Calculated properties

Mg<sub>3</sub>Sc (L12, Sc richness 0.2) was studied in VASP (PBEsol), where its percentage of {100} facets equals 34.8 %, its average work function equals 3.62 eV, its facet-to-facet variation in work function equals 319 meV and its average surface stress equals 0.169 N/m.
RhIn (B<sub>2</sub>) with In richness of 0.7 was studied in PBE surface energies in the Wulff construction, where its percentage of {100} facets equals 0.000 % and its relative surface area of the dominant facets equals 33.7 %.
PtSn<sub>2</sub> (C<sub>1</sub>) with Sn richness of 1 was studied in Quantum ESPRESSO (PBE, unrelaxed), where its percentage of {100} facets equals 62.7 % and its average work function equals 4.26 eV.
Within VASP (PBEsol), ScAg (B<sub>2</sub>) with Ag richness of 1 is found to have a percentage of {100} facets of 10.6 %, a facet-to-facet variation in work function of 189 meV and an average surface stress of 1.17 N/m.
Within our DFT code (PBE, five facets), CuPd (B<sub>2</sub>) with Pd richness of 1 is found to have a percentage of {100} facets of 8.83 %, a relative surface area of the dominant facets of 63.1 %, a facet-to-facet variation in work function of 133 meV and an average surface stress of 1.40 N/m.
AuIn<sub>2</sub> (C<sub>1</sub>) with In richness of 0.3 was studied in our DFT code (PBE, five facets), where its percentage of {100} facets equals 0.000 %, its facet-to-facet variation in work function equals 125 meV and its average surface stress equals 0.867 N/m.
Within our DFT code (PBE, five facets), AgZn (B2) at Zn richness 0.7 is found to have a percentage of {100} facets of 6.22 %, a relative surface area of the dominant facets of 68.0 %, a facet-to-facet variation in work function of 134 meV and an average surface stress of 1.57 N/m.
YAg (B2) at Ag richness 0.2 was studied in our DFT code (PBE, five facets), where its percentage of {100} facets equals 12.2 %, its average work function equals 3.23 eV and its average surface stress equals 0.757 N/m.